Simulation summary

With GGA-PBEsol, we obtain for hexagonal Zr3Al3C5 (P63/mmc) (-4.5% biaxial strain parallel to (10-10)) an atomic volume of 11.2 Å³ per atom.

With GGA-PBE, we obtain for hexagonal Zr3P2S3 (P-62m) an atomic volume of 19.9 Å³ per atom.

Calculations on monoclinic TaNb3P4 (C2) (+2.25% axial strain in the [100] direction) with PET-OMAD-S (machine-learned potential) yield an E(ε) − E(0) of 7.884 meV atom⁻¹ and a σ (uniaxial, tension positive) of 7.247 GPa.

With GGA-PBE, we obtain for monoclinic TiWO5 (Pm) (under 2.5 GPa) an atomic volume of 12.0 Å³ per atom.